DFT results

DFT-PBEsol gives Mo substituting for Fe in LiFeP (P4/nmm) (1 in 8) (remark: doubtful) a substitutional energy of 1.2 eV.

PET-OMat-S (machine-learned potential) predicts that IPZn2 (P3m1, No. 156) (remark: without LO-TO splitting) has a highest phonon wavenumber at q = 0 (without LO–TO splitting) of 344 cm^-1.

rev-vdW-DF2 predicts that neutral V(Mo) (site 4 of 4) in ordered MoSe0.25Te1.75 (P3m1, No. 156) (36-atom host supercell) has a mean radial shift ⟨Δr⟩ of the defect's first neighbours (negative if inward) of -0.083 Å and a largest atomic shift in the host crystal of 0.098 Å.

PET-OMat-S (machine-learned potential) gives ordered Mg0.2Zn0.8S (R3m, No. 160) a VRH shear modulus G of 29.91 GPa, a Young's modulus (Voigt–Reuss–Hill average) of 77.95 GPa, an elastic stiffness c11 of 109.4 GPa, an elastic stiffness c12 of 49.10 GPa, an elastic stiffness c13 of 38.04 GPa and an elastic stiffness c33 of 124.4 GPa.